With r2SCAN+D3(BJ), we obtain for the (100) surface of RbKSb2S4 (C2) (7.6 Å film) a γ_surf of 0.30 J/m².